First-principles data

With PBE, we obtain for the (0001) A7 Sb surface (slab thickness = 11.1 Å) an electron work function of 4.3 eV. Experiment gives Sb (rhombohedral, R-3m) a work function of 4.6 eV.

With revPBE, we obtain for the (10-10) Mg5In surface (No. 189) (slab thickness = 9.6 Å) an electron work function of 2.9 eV.

With PBEsol, we obtain for the (100) face of VO2(R) (slab thickness = 9.1 Å) an electron work function of 5.7 eV. Experimentally, VO2 (P21/c) has a work function of 4.81 eV.

With r2SCAN, we obtain for a P-for-Se substitution in a sheet of NbSSe (x_P = 14.3%) (remark: doubtful) an electron work function of 6.0 eV.

With PBEsol, we obtain for the (001) surface of B20 MnSi (P213) (6.7 Å film) an electron work function of 4.4 eV.

Calculations on the (001) tetragonal WSi2 surface (slab thickness = 11.7 Å) with PBE yield an electron work function of 4.5 eV. In experiments on WSi2 (I4/mmm), the work function is 4.7 eV (300 K).

Calculations on the (110) Ti surface (No. 225) (slab thickness = 8.6 Å) with PBEsol yield an electron work function of 3.3 eV. In the lab, Ti (P63/mmc) shows a work function of 4.33 eV (clean surface in vacuum).

With BLYP, we obtain for the (001) epsilon-FeSi surface (No. 198) (slab thickness = 6.7 Å) (remark: doubtful) an electron work function of 4.3 eV.

With BLYP, we obtain for the (100) surface of TiNiGeSi (Pmn21) (5.8 Å film) an electron work function of 3.9 eV.

With PBE, we obtain for the (110) SmCd surface (No. 221) (slab thickness = 5.5 Å) an electron work function of 3.0 eV.

With AM05, we obtain for a neutral Te vacancy (next to 4 Te and 2 Y) in a sheet of LaYTe6 (32-atom cell) an electron work function of 5.1 eV.

With LDA, we obtain for the (001) β-MnB surface (slab thickness = 6.2 Å) an electron work function of 4.9 eV.